Computed values

When Mn diffusion along the Σ13 (510)[001] symmetric tilt grain boundary in fcc Cu is calculated with PBEsol (remark: the same calculation in r2SCAN missed its lab check), the activation enthalpy of diffusion in the [001] direction, including any defect formation enthalpy is 1.08 eV, the activation enthalpy of diffusion in the [1-50] direction, including any defect formation enthalpy is 2.00 eV, the minimum activation energy over directions, referenced to bulk diffusion is -0.95 eV and the activation energy of the triple product sδD_gb minus that of bulk diffusion (easiest direction) is -1.36 eV.